Calculated properties

| Crystal | Symmetry | Case | Method | Remark | Result |
|---|---|---|---|---|---|
| bare Ru(0001) | - | ordered monolayer of the phosphonic acid C18H39O3P (R-PO(OH)2 → RPO3H* + ½ H2, R = octadecyl), 4.54 molecules per nm², 2 per cell | rev-vdW-DF2 | this kind of calculation missed its lab check; such tilts were far too large | average cant angle of the tails, measured from the surface normal 40.5 deg |
| diffusion of the interstitial C along the coincidence interface of C54 TiSi2(001) with Ti-terminated TiN(111) | - | matched at 7:19 surface cells, rotated by 4.2°, TiN strained by -3.1% and -3.6%, with a the shortest axis and c the longest | RPBE | the same calculation in r2SCAN missed its lab check; an idealized interface; the host has moments that may be an artifact; not relaxed in its magnetic state; the interface was relaxed in a higher electronic state | migration barrier along [110] 1.56 eV; migration energy in the plane, orthogonal to [110] 1.56 eV; lowest-direction migration energy relative to bulk 0.72 eV; migration barrier in the easiest direction minus the bulk's, plus the segregation energy -1.61 eV |
| amorphous InZnO_x (In/Zn = 1/3) | - | Zn atom (bonded to 4 O; 3.37 Å from the defect) at an O vacancy with one H 4.1 Å away (charge -1; as H on metal; the missing O was bonded to 1 In and 3 Zn; the metals nearest to the vacant site are In at 1.4 Å, Zn at 1.8 Å, Zn at 2.1 Å, Zn at 2.7 Å and Zn at 3.3 Å) | r2SCAN meta-GGA | not checked against measurements; a learned potential made the glass; it may ionize in a larger cell; metals trap two of the electrons, and in HSE06 such forms are almost never as stable as charge +1; without the cell's charged background, about 0.2 eV higher per unit of positive charge; with the core hole its sign may differ | initial-state Zn 1s binding energy relative to the average for zinc in the defect-free film -0.09 eV; defect-induced initial-state shift in the Zn 1s binding energy of the same atom 0.11 eV |
| wurtzite aluminum nitride | - | Pt atom occupying an Al lattice site, net spin 2 μB at charge +1 and 3 μB at charge 0 | HISS | such values missed their lab check | reorganisation energy λ for q = +1, starting at the q = 0 equilibrium geometry 0.80 eV; mean number of phonons emitted (Huang–Rhys factor) on relaxing in charge state +1 from the charge 0 geometry 28; energy of the effective phonon mode at charge +1, 1D configuration coordinate for the +1/0 transition 23 meV; reorganisation energy λ for q = 0, starting at the q = +1 equilibrium geometry 0.96 eV; mean number of phonons emitted (Huang–Rhys factor) on relaxing in charge state 0 from the charge +1 geometry 31; energy of the effective phonon mode at charge 0, 1D configuration coordinate for the +1/0 transition 26 meV |
| HF2⁻-induced splitting of SiH2(OH)-Ge(SiH3)3 (SiGe model cluster) at its Si–Ge bond under aqueous conditions | - | 3 further explicit waters, etchant at 1 mol/L, associative path | ωB97M-V/C-PCM//B3LYP-D4 | this method missed its lab check; the change with temperature is unreliable; rough, as its top isn't a saddle; ωB97M-V's barriers for Ge and SiGe are far above those from measured etch rates | log10(k_Eyring/s⁻¹) per bond at 80 °C with 1 mol/L etchant 5.4 |
| clean (0001) surface of cobalt | - | surface Co atom (bonded to 9 Co, and to Cl and Ta of the adsorbate; 0.1 Å above the adsorbate-free surface's top heavy atom) beside the adsorbed product of the step TaCl5 → TaCl4* + Cl*, coverage 1.19 per nm² | r2SCAN+rVV10 | the product may have lower forms | length of the shortest cobalt–cobalt bond 2.43 Å; maximum bond distance r_max(Co–Co) 2.50 Å; interatomic distance of the Co-Cl bond (substrate to adsorbate) 2.53 Å; interatomic distance of the Co-Ta bond (substrate to adsorbate) 3.08 Å |
| ferroelectric orthorhombic hafnium oxide | - | complex formed by a La atom occupying a Hf lattice site and a missing O atom, charge 0, spin 1/2, on the O site with 3 Hf at a mean 2.10 Å, about C1 symmetry, nucleus: Hf with 6 O at 2.04 to 2.20 Å, with the most spin | HSE06 hybrid DFT | hardly checked against measurements for such a metal; the electron may be partly the host's own; the orbital term is left out, and may be large; the isotropic part lacks core polarization | smallest-magnitude principal value of the ¹⁷⁷Hf hyperfine tensor 151 MHz; intermediate-magnitude principal value of the ¹⁷⁷Hf hyperfine tensor 153 MHz; largest-magnitude principal value of the ¹⁷⁷Hf hyperfine tensor 188 MHz |
| substrate-free ZrO2 film 6 cation layers thick, cut parallel to the (101) plane of the tetragonal P42/nmc crystal | - | indexed on a 3.6 × 3.6 × 5.2 Å cell, with 2 H2O taken up on each face, doped with 2 Al for Zr and 1 O vacancy per 45 Å² cell, dopants in the second cation layer | LDA on r2SCAN+rVV10 geometries | not checked against measurements; includes a lasting rearrangement of the host; sensitive to the arrangement of H | vacuum-level offset of the doped film minus that of the undoped film (dopant-side face relative to the opposite face) -0.86 eV |
| gaseous SbH2(NCO) | - | name: dihydrido(isocyanato)antimony | G0W0@ωB97X-D3(BJ)//ωB97X-D3(BJ) | not checked against measurements | binding energy of occupied level 2 counted down from the HOMO, degenerate levels counted once 10.9 eV; binding energy of occupied level 3 counted down from the HOMO, degenerate levels counted once 12.0 eV; binding energy of occupied level 4 counted down from the HOMO, degenerate levels counted once 13.0 eV; binding energy of occupied level 5 counted down from the HOMO, degenerate levels counted once 15.2 eV; binding energy of occupied level 6 counted down from the HOMO, degenerate levels counted once 15.8 eV; binding energy of occupied level 7 counted down from the HOMO, degenerate levels counted once 17.2 eV |
| amorphous InGaZnO4 (cooled at 270 K/ps) | - | O atom (neighbours Ga at 1.99 Å (which has 5 O), In at 2.06 Å (4 O), In at 2.07 Å (5 O); 3.16 Å from the defect) at an O vacancy (charge 0; the missing O was bonded to 2 In, 1 Ga and 1 Zn; nearest metals Zn at 1.8 Å, In at 1.9 Å, In at 2.7 Å, Ga at 3.3 Å and Ga at 3.5 Å) | r2SCAN with half a core hole | such values missed their lab check; a learned potential made the glass; includes a lasting rearrangement of the glass | chemical shift of the O K absorption edge onset vs. the same atom with the defect absent -0.49 eV; shift of the intensity-weighted mean energy of the O K-edge absorption vs. the same atom with the defect absent -0.03 eV |
| MgZn3Se4 | P-43m | P on Se's site, an ordered alloy | DD-RSH-CAM | this method missed its lab check | ε(+1/0) − Ev 0.72 eV; Ec − ε(+1/0) 2.65 eV; ε(0/-1) − Ev 1.11 eV; Ec − ε(0/-1) 2.26 eV |
| Al(CH3)3Cl(a) → Al(CH3)2Cl(a) + CH3(a) on the nickel (111) surface | - | - | r2SCAN+rVV10//rev-vdW-DF2 | the same calculation in rev-vdW-DF2 missed its lab check; a bond is so stretched that an adsorbate may be little more than its pieces; only an estimate, as no saddle converged | Ea from the adsorbed reactant 0.00 eV |
| association complex formed by SnHCl and AlH3 in the gas phase before they exchange ligands to yield SnH2 and AlH2Cl | - | singlet | ωB97M-V//ωB97X-D3(BJ) | not checked against measurements | enthalpy relative to the separated reactants at 298 K -126.6 kJ mol⁻¹ |
| 4H-SiC | P63mc | B on C's site next to vanadium (V, which isn't a vacancy) on Si's site, 4H polytype, charge -1, spin 1/2, on the quasi-cubic site of C and the quasi-cubic site of Si, about Cs symmetry, nucleus: V with 3 C at 1.97 to 1.98 Å and 1 B at 2.00 Å, part of the defect and with the most spin | PBEsol on HSE06 geometries | not checked against measurements; a mean over unlike nuclei or directions; sensitive to the k-mesh | ⁵¹V nuclear quadrupole coupling constant (NQCC) -4.81 MHz |
| 1.4×10²¹ cm⁻³ Be-doped GaAlAs2 (P-4m2 host, Ga-site dopant fraction 12.5%) | - | ordered alloy, periodic array of neutral dopants, at the undoped r2SCAN lattice, no spin-orbit coupling | TASK on r2SCAN geometries | the same calculation in HSE06 missed its lab check | hole optical effective mass along c from the rigid bands of the pristine host at equal carrier density 0.503 m0; optical effective mass perpendicular to the c axis of the undoped host in the rigid-band approximation at the same hole concentration 0.503 m0 |
| Si0.5Ge0.5(100) surface with OH on the Si atom and H on the Ge atom of every dimer, on alternating sides of the dimer row | - | etch step (*GeH)(*Si)2Si(OH) + HF(g) + HF(g) → (*GeH)(*Si)2SiF + HF(g) + H2O(g) (HF replacing OH, with a second HF as the proton's relay), at the Si that starts bonded to O at 1.66, Si at 2.35, Si at 2.36 and Ge at 2.47 Å, whose 1.66 Å bond breaks, 1.22 nm² cell | HSE06-D3(BJ)//r2SCAN+rVV10 with a CCSD(T) cluster correction | r2SCAN+rVV10 missed its lab check on barriers; one random arrangement of the alloy | energy barrier from the adsorbed reactants to the transition state 1.17 eV; barrier height relative to the separated reactants -0.09 eV; activation energy of the reverse reaction starting from the adsorbed products 1.01 eV; effective barrier (largest energy rise from an earlier to a later state along the pathway, including desorption) 1.17 eV |
| carbon | No. 227 | substitutional Pd dopant, charge -2, spin 1, about C3v symmetry, nucleus: C with 4 C at 1.49 to 1.57 Å, 2.56 Å from the atom with the most spin, mean of 6 alike | PBEsol on HSE06 geometries | - | ¹³C Fermi contact term a -3.93 MHz; ¹³C anisotropic hyperfine parameter b (A∥ = a + 2b) -0.52 MHz; Voronoi atomic spin population ρ 0.015 electrons |
| Si3N4 on polar-face GaN | - | N atom (bonded to 4 Si at 1.77 to 1.96 Å; 3.4 Å from the defect's centre; 3.6 Å into the amorphous Si3N4 from the interface at the Ga face (0001) of GaN) at an N vacancy (charge +3; 5.3 Å into the amorphous Si3N4 from the interface at the N face (000-1) of GaN) in a stack | r2SCAN ΔSCF on HSE06 geometries | atoms' shifts narrowly missed their lab check; one small model of the interface; includes a wider rearrangement of the stack | N 1s core-level shift (CLS) referenced to the same atom in the defect-free cell 2.37 eV |
| hexagonal gallium nitride | - | complex formed by a Ca atom occupying a Ga lattice site and a Mn atom occupying a Ga lattice site, net spin 4 μB at charge -1 and 5 μB at charge -2 | DD-r2SCAN + one-dimensional multiphonon theory with HSE06 coupling | the pair isn't bound at some charges; other routes probably dominate; such values missed their lab check badly, and real capture can be far faster | direct multiphonon electron capture cross-section at 300 K, charge state -1 2.8e-19 cm² |
| InP (F-43m) with Sn on 1.56% of the P sites (3.1×10²⁰ cm⁻³) | - | periodic array of neutral dopants, at the undoped r2SCAN+rVV10 lattice, no spin-orbit coupling | r2SCAN meta-GGA | not checked against measurements; its carriers are neither clearly free nor bound; the valence band edge is ill-defined | doping-induced valence-band-edge shift ΔEv for the lowest split component (majority spin) -0.172 eV; spectral weight, lowest split VBM level (majority spin) 46 %; shift of the second-lowest majority-spin VBM-derived level upon doping 0.227 eV; spectral weight of the next-to-lowest majority-spin level formed by the splitting of the top of the valence band 53 % |
| interstitial H in non-crystalline Sn-Zn oxide of metal ratio Sn:Zn = 1:1 | - | 155-atom sample no. 1 | r2SCAN meta-GGA | a learned potential made the glass; the activation energy is too high, to judge by measurements on In-Ga-Zn oxides | migration energy for long-range transport measured from the global-minimum site, charge state +1 1.39 eV |
| bare (010) β-Ga2O3 | - | surface Ga atom (bonded to 3 O, and to Cl of the adsorbate; 0.2 Å below the adsorbate-free surface's top heavy atom; one of 2 alike) beside reacted AlCl3 (split into AlCl2 (on Ga and O) and Cl (on Ga)), coverage 0.73 per nm² | HSE06 ΔSCF on r2SCAN+rVV10 geometries | its lab check passed, but had no case like this; the surface is metastable, as it has a lower form; other products may be lower | ΔBE(Ga 2p3/2) vs. the substrate peak 0.12 eV |
| pentatitanium trisilicide | No. 193 | Br bound to the Si vacancy, Br next to 9 Ti and 2 Si, including the vacancy's formation, Br taken from HBr with release of H2, removed Si referred to the pure element | r2SCAN+rVV10 on rescaled r2SCAN geometries | not checked against measurements | solution energy without ZPE correction 2.20 eV; ΔE_sol (with r2SCAN ZPE correction) 2.21 eV |
| decomposition of surface-bound CH2OH to surface-bound CH2 and OH on aluminum-terminated NiAl(100) | - | - | harmonic transition-state theory on optB88-vdW//rev-vdW-DF2 | the same calculation in rev-vdW-DF2 missed its lab check on barriers | log10 k_fwd (s⁻¹) at 200 °C 9.6; log10 k_fwd (s⁻¹) at 300 °C 10.4; log10 k_fwd (s⁻¹) at 400 °C 10.9; log10 of the reverse rate coefficient in s⁻¹ per surface site at 300 °C, for unit coverages of the reacting species -7.1 |
| N2H4 on the (321) surface of molybdenum precovered with 9.0 CO species per nm² | - | 1.11 nm² cell | rev-vdW-DF2 | this method missed its lab check on clean surfaces; the layer rearranges into a lower form than its reference; the layer has a lower arrangement that the search missed; the search may have missed a lower arrangement of the layer | adsorption energy ΔE_ads (exothermic negative) -2.36 eV |
| 6-atom Mn nucleus on a Ti(0001) substrate | - | lowest form found, unreacted with the surface | RPBE | the same calculation in r2SCAN+rVV10 missed its lab check; rests on an intact structure that is metastable against reacting with the surface; the slab's magnetism may be an artefact; a cluster changed between flat and heaped in this method; its magnetic state differs between methods | ΔE of fission into supported clusters of size 4 and 2 0.31 eV; ΔE of fission into supported clusters of size 3 and 3 0.14 eV |
| Hf(NH2)F(ads) → Hf(NH2)(ads) + F(ads) on HfN(100) with mixed Hf/N termination | - | - | harmonic transition-state theory on optB88-vdW//rev-vdW-DF2 | the same calculation in rev-vdW-DF2 missed its lab check on barriers | log10 k_fwd (s⁻¹) at 200 °C -4.4; log10 k_fwd (s⁻¹) at 300 °C -1.4; log10 k_fwd (s⁻¹) at 400 °C 0.7; log10 of the reverse rate coefficient in s⁻¹ per surface site at 300 °C, for unit coverages of the reacting species 6.6 |
| oxidation of the Si–Ge bond in the SiGe cluster model Si(GeH3)(OH)2-GeH3 by HO2⁻ in water | - | 1 further explicit water, etchant at 1 mol/L, multistep oxidation | ωB97M-V/SMD//B3LYP-D4 | this method missed its lab check; with so few waters the barrier may be far off; ωB97M-V's barriers for Ge and SiGe are far above those from measured etch rates | gas-phase electronic contribution to the activation free energy at 25 °C 3.8 kJ mol⁻¹; implicit-solvent correction to the activation free energy at 25 °C 22.0 kJ mol⁻¹; zero-point component ΔE_ZPE of the Gibbs activation energy at 25 °C -0.7 kJ mol⁻¹; ΔH_therm contribution to ΔG‡(25 °C) -3.4 kJ mol⁻¹; entropic barrier −TΔS‡ at 25 °C 7.8 kJ mol⁻¹ |
| free-standing ZrO2 slab (parent phase: monoclinic P21/c, orientation: (-111), cation layers: 6) | - | bare, doped with 1 Ta for Zr and 1 N for O per 44 Å² cell, dopants in the second cation layer | r2SCAN+rVV10 | not checked against measurements | solution energy, taking up monoclinic TaON and giving off monoclinic ZrO2 0.310 eV per Ta; vacuum-level offset of the doped film minus that of the undoped film (dopant-side face relative to the opposite face) 0.12 eV |
| amorphous In-Zn oxide (In:Zn = 2:1) | - | O atom (neighbours Zn at 2.03 Å (which has 4 O), In at 2.14 Å (5 O), In at 2.25 Å (6 O), In at 2.29 Å (6 O); 2.67 Å from the defect) at an O vacancy (charge 0; the missing O was bonded to 3 In and 1 Zn; nearest metals In at 1.7 Å, In at 2.2 Å, Zn at 2.3 Å, In at 2.7 Å and Zn at 3.4 Å) | LAK ΔSCF on r2SCAN geometries | not checked against measurements; a learned potential made the glass; it may ionize in a larger cell | O 1s chemical shift in binding energy, referenced to the average of all O sites in the defect-free film 0.09 eV |
| AlOs | No. 221 | freestanding 1.21-nm-diameter nanowire oriented along the [110] direction, 36 atoms per repeat, as Al18Os18 | RPBE on rescaled r2SCAN geometries | this method missed its lab check on elements' work functions | Φ 4.40 eV |
| amorphous InZnO_x (In/Zn = 1/1) | - | hydroxyl's O at interstitial H (charge -1; with two electrons trapped on metals) | LAK ΔSCF on r2SCAN geometries | a learned potential made the glass; without the cell's charged background, about 0.2 eV higher per unit of positive charge; most sites may ionize in a larger cell; some sites aren't minima in HSE06; most sites include a lasting rearrangement of the glass; most sites are probably less stable than at charge +1 | chemical shift of the O 1s binding energy with respect to its average in the defect-free film, averaged over the 3 O atoms bound to 1 In and 2 Zn 1.14 eV; site-averaged O 1s CLS in 3-fold zinc coordination (4 sites, site BE minus mean O BE in the defect-free film) 1.39 eV |